Computed values

r2SCAN+rVV10 run on bare ruthenium(0001), reaction Ru(acac)3 → C15H20O6Ru* + H* (by C-H scission; Ru(acac)3 = tris(acetylacetonato)ruthenium) at a full inhibitor layer of aniline (bound by aniline → C6H6N* + ½ H2; 1.9 per nm²), 1.57 nm² supercell finished: Bader charge of the reacting Ru atom at the transition state = 0.09 e, Bader charge of the reacting C atom at the transition state = -0.10 e, Bader charge of the reacting H atom at the transition state = -0.04 e
r2SCAN+rVV10 run on amorphous RuO2 film on Ru(0001) bearing 3.8 OH/nm² (model of the native oxide on Ru), reaction Ru(EtCp)2 → C14H17Ru* + H* (by C-H scission; Ru(EtCp)2 = bis(ethylcyclopentadienyl)ruthenium) at a full inhibitor layer of butylphosphonic acid (bound by BuPO3H2 + OH* → PC4H10O3* + H2O; 3.8 per nm²), 1.57 nm² supercell (remark: one patch of a glass that a learned potential made) finished: Bader charge of the reacting Ru atom at the transition state = 1.45 e, Bader charge of the reacting O atom at the transition state = -0.98 e, Bader charge of the reacting C atom at the transition state = -0.20 e, Bader charge of the reacting H atom at the transition state = 0.30 e
r2SCAN+rVV10 run on AlN(0001), with NH2 on three in four of the top Al atoms and NH3 on the rest, carrying the product of N-H* + Ru(acac)2(CO)2 → N-Ru(acac)(CO)2* + Hacac, reaction Ru(acac)(CO)2* + H2 → RuH(CO)2* + Hacac, 1.00 nm² supercell (remark: the polar slab has an unscreened field; the precursor's own reaction is doubtful) finished: Bader charge of the reacting Ru atom at the transition state = 1.15 e
r2SCAN+rVV10 run on bare Cu(111), reaction Ru(chd)(CO)3 → Ru(chd)(CO)2* + CO* (Ru(chd)(CO)3 = tricarbonyl(1,3-cyclohexadiene)ruthenium) at a full inhibitor layer of acetylacetone (enol) (bound by Hacac → C5H7O2* + ½ H2; 2.7 per nm²), less one molecule per cell,, 1.48 nm² cell (remark: the inhibitors move aside, over an unknown barrier) finished: Bader charge of the reacting Ru atom at the transition state = 0.67 e, Bader charge of the reacting C atom at the transition state = 0.69 e